{"formula": "GaFe₃P", "sg": "Pm-3m", "xc": "GGA-PBEsol", "crystal density [g/cm^3]": 6.461, "mean distance to the closest neighbouring atom [angstrom]": 2.220, "cell parameter a [angstrom]": 4.100, "mean distance between the phosphorus site and the 6 closest atoms [angstrom]": 2.050}